Computed values

Compound; Space group; System; Functional; Remark; Result
hafnia (HfO2); No. 14; cleavage on the (010) plane, baddeleyite form, cell edges a < b < c, 100° between a and c, bulk layer spacing 0.08 Å at the cut, each face ending in oxygen; r²SCAN; on a k-mesh that may miss the band edges; "calculated energy gap Eg with the separation across the cleavage plane rigidly increased by 0.15 Å 4.49 eV; calculated energy gap Eg with the separation across the cleavage plane rigidly increased by 0.3 Å 4.28 eV; calculated energy gap Eg with the separation across the cleavage plane rigidly increased by 0.45 Å 4.01 eV; calculated energy gap Eg with the separation across the cleavage plane rigidly increased by 0.55 Å 3.82 eV; calculated energy gap Eg with the separation across the cleavage plane rigidly increased by 0.6 Å 3.74 eV; calculated energy gap Eg with the separation across the cleavage plane rigidly increased by 0.8 Å 3.46 eV"
complex formed by MoOF4 and Si(NH2)(OSiH3)3 before they react in the gas phase to yield Mo(NHSi(OSiH3)3)(OH)F4; -; "singlet; second reactant: a molecular model of an amino group on oxide; surface modeled: silicon oxynitride"; PBE0-D3(BJ)//ωB97X-D3(BJ); not checked against measurements; relative enthalpy ΔH at 298 K (isolated reactants taken as zero) -51.5 kJ mol⁻¹
substrate-free film of 12 cation planes cut parallel to (110) from a halite-type GaN crystal (Fm-3m); -; before adsorption; r²SCAN+rVV10; "not checked against measurements; it may have no barrier to the lower form; only metastable"; "E_surf (mean of both faces) 1.9 J/m²; energy relative to bulk wurtzite (P63mc) 1112.1 meV per cation; energy relative to the most stable structure found for this film 90 meV per cation; absolute electrostatic potential energy difference between the vacuum regions on either side of the slab 0.00 eV"
a Si dangling bond (backed by one Ge, one O and one Si) near the interface of HfO2/SiO2 on Si0.75Ge0.25(001) strained to Si; -; 0.6 Å into the Si0.75Ge0.25 from interface 1, the upper (001) face of Si0.75Ge0.25 against SiO2, total charge 0, reaction: Si• + HF → Si-F + H; r²SCAN+rVV10; "one path at one site in one model; the released atom ends up bonded, not free; the reactants have a lower arrangement; not checked against measurements"; formation energy of the initial state from the neutral dangling bond and gas-phase HF -0.36 eV
a-TiO2 (4.1 OH/nm²); -; "MoO2Cl2 adsorbed on a full inhibitor layer of acetic acid (bound by AcOH + OH* → C2H3O2* + H2O; 4.1 per nm²), less one molecule per cell,, in-plane cell area 1.46 nm², pressure of the gas 10 Pa"; transition-state theory on HSE06-D3(BJ)//r²SCAN+rVV10; "not checked against measurements; one patch of a glass that a learned potential made; with estimated vibrations"; log10 θeq of the intact molecule at 400 °C, neglecting reactions -5.0
a Si dangling bond (backed by two Si and one O) near the interface of HfO2/SiO2 on Si(001); -; 0.6 Å into the Si from interface 1, the upper (001) face of Si against SiO2, total charge 0, reaction: Si-H + HCl → Si-Cl + H2; HSE06; "one path at one site in one model; the products have a lower arrangement; not checked against measurements"; "activation energy of the reverse reaction 1.81 eV; reaction energy (negative = exothermic) 0.78 eV"
non-crystalline In-Zn oxide of metal composition In:Zn = 1:3; -; "O atom (bonded to 1 In and 3 Zn; 3.27 Å from the defect) at an O vacancy holding two H (charge +2; as one H on metal and a hydroxyl; the missing O was bonded to 1 In and 3 Zn; nearest metals Zn at 1.9 Å, Zn at 1.9 Å, In at 2.4 Å, Zn at 2.5 Å and Zn at 3.0 Å)"; r²SCAN; "such values missed their lab check; a learned potential made the glass"; "C_Q(¹⁷O) 3.77 MHz; quadrupolar asymmetry parameter ηQ 0.55"
Ti(OH)2(H2O)4⁺ (aq); -; doublet state, octahedral geometry; ωB97M-V/SMD//B3LYP-D4 with no outer waters; -; "Ti–OH Wiberg bond index 0.80; Ti–Ow Wiberg bond index (min) 0.26; WBI_max(Ti–OH₂) 0.32"
V3B2; No. 127; -; RPBE + Boltzmann transport; the same calculation in r2SCAN missed its lab check; "electrical resistivity due to phonon scattering at 295 K, current along a 12.7 μΩ·cm; electron-phonon resistivity at 295 K along [001] 7.37 μΩ·cm; orientationally averaged phonon-limited resistivity at 295 K 10.2 μΩ·cm"
initially bare m-ZrO2(-111) after substitution of 6.8 O/nm² by 2 Br per O removed; -; reaction O(surface) + Br2(g) → 2 Br(surface) + 1/2 O2(g), 1.33 nm² supercell; rev-vdW-DF2//r²SCAN+rVV10; "not checked against measurements; a rebuilt layer, which a real surface needn't reach"; average reaction energy from zero to this coverage 0.96 eV
gaseous SO2I2; -; name: diiododioxosulfur; binary-encounter-Bethe (BEB) theory on Hartree-Fock orbitals with an ωB97M-V threshold; not checked against measurements; "total electron ionization (EI) cross-section maximum 13.9 Å²; electron energy at the peak of the ionisation cross section 70 eV"
overlayer of SiH3 species on the NiSi(010) slab terminated by both Ni and Si atoms (bulk axes b < a < c); -; supercell area of 1.16 nm²; optB88-vdW//rev-vdW-DF2; "not checked against measurements; the surface itself rearranges; at best metastable in rev-vdW-DF2"; mean formation energy per adsorbate at 8.7 per nm², against SiH4(g) and H2(g) -0.25 eV
InGaZnO4 (amorphous, quench rate = 270 K/ps); -; "Zn atom (bonded to 5 O; 3.54 Å from the defect) at an O vacancy (charge 0; the missing O was bonded to 2 In, 1 Ga and 1 Zn; nearest metals Ga at 1.5 Å, Zn at 2.2 Å, In at 2.3 Å, In at 2.8 Å and Ga at 3.3 Å)"; HSE06 on r²SCAN geometries; "such values missed their lab check; a learned potential made the glass; the sign means little, as η is near 1"; ⁶⁷Zn quadrupole coupling C_Q (eQV_zz/h) -14.2 MHz
α-quartz silica; No. 154; defect pair of boron on the silicon site and magnesium on the silicon site, charge -1, C1 symmetry, local vibrational mode: the 3rd highest of 4, in a phonon gap; r²SCAN; its lab check passed, but had no case like this; isotopic shift Δν in the harmonic approximation (¹⁰B relative to ¹¹B at the B atom of the defect) 7.4 cm⁻¹
gas-phase pre-insertion complex of MoO2Br2 and SiF2 leading to MoO2(SiBrF2)Br; -; spin-zero state; PW6B95-D3(BJ)//ωB97X-D3(BJ); not checked against measurements; relative enthalpy ΔH at 298 K (isolated reactants taken as zero) -32.3 kJ mol⁻¹
trimethyl(pyrrolidino)silane adsorbed on amorphous Si3N4 with 4.3 NH2 and 4.3 NH per nm²; -; undissociated, 0.86 molecules/nm²; rev-vdW-DF2//r²SCAN+rVV10; "not checked against measurements; one small patch, and a learned potential made the glass; the surface is metastable, as it has a lower form"; adsorption energy, negative when adsorption is favourable -0.75 eV